First-principles data

WC run on SrRhF6 (R-3) finished: DOS near EF (about ±0.2 eV) = 0.940 states/eV per atom, degree of spin polarisation around EF = -97.97 %, highest spin moment of any atom = 0.628 Bohr magnetons